[G0W0 with spin-orbit coupling] Bi2ZnTiO6 (Cm, #8): calculated bandgap = 4.19 eV
[HSE] CaCN2 (R-3m): calculated bandgap = 4.82 eV
[r2SCAN+rVV10] Bi2TeSe6 (R-3m, #166): calculated bandgap = 0.26 eV
[r²SCAN] GaNbO2 (P-6m2, #187): calculated bandgap = 0.00 eV
[r²SCAN] Sr2Zn2SiN4 (P2_1/c, #14): calculated bandgap = 2.06 eV
[r²SCAN] Ca3LaMn2Ge2O12 (P-1): calculated bandgap = 0.00 eV
[r²SCAN] Mn3CuPo4 (P-42m, #111): calculated bandgap = 0.00 eV
[r²SCAN] GeRuSiO6 (P1): calculated bandgap = 0.00 eV
[r²SCAN] Nb4B (Pmmm, #47): calculated bandgap = 0.00 eV
[HSE] PtSnO4 (P2/m, #10): calculated bandgap = 1.54 eV
[r²SCAN] V2NiH6 (I4/mmm, #139): calculated bandgap = 0.00 eV
[r²SCAN] Ni2NbSi (Cm, #8): calculated bandgap = 0.00 eV